Boltzmann equation in PET-MAD, on a structure that the potential relaxed and DFT didn't gives Be3N2 (beryllium nitride) (P63/mmc, no. 194) (temperature: 300, grain: 20) a direction-averaged κL for 20 nm grains at 300 K from the phonon BTE with an MLIP of 9.99 W m⁻¹ K⁻¹. GGA-PBEsol gives Ca8Pd (Fm-3m, no. 225) a bulk modulus K of 20 GPa. r2SCAN+rVV10 gives Al2NaRbTe4 (C2/c, no. 15) a ρ_calc of 4.02 g/cm^3, a ΔE vs. competing phases of 24 meV per atom and a crystal binding energy relative to isolated atoms of 3.30 eV/atom. r²SCAN gives ZrCoSb (P63mc) a ρ_calc of 8.30 g/cm^3, a ΔE vs. competing phases of 167 meV per atom, a crystal binding energy relative to isolated atoms of 4.92 eV/atom and a density of states at the Fermi level of 0.04 per eV per atom.